Computed values

Compound & Case & Theory & Remark & Result \\
\hline
CH2C(C)C* → CHC(C)C* + H* on Ru(10-15) & - & harmonic transition-state theory on RPBE//rev-vdW-DF2 & - & log10 of the forward rate constant in s⁻¹ (200 °C) 2.0; log10 of the forward rate constant in s⁻¹ (300 °C) 4.0; log10 of the forward rate constant in s⁻¹ (400 °C) 5.4; log10 of the backward rate constant in s⁻¹ (300 °C, per site at unit coverages) 8.4 \\
step SiH4* + F* → SiH3* + HF* on Mo(110) with a preadsorbed F coverage of 7.1 nm⁻² & cell cross-section 1.12 nm^2 & harmonic transition-state theory on RPBE//rev-vdW-DF2 & the layer rearranges into a higher form than its reference, and a lower one may exist; an adsorbed state may be short-lived; it may split as it lands; only an estimate, as no saddle converged & log10 of the forward rate constant in s⁻¹ (200 °C, per site at unit coverages) 0.4; log10 of the forward rate constant in s⁻¹ (300 °C, per site at unit coverages) 2.7; log10 of the forward rate constant in s⁻¹ (400 °C, per site at unit coverages) 4.3 \\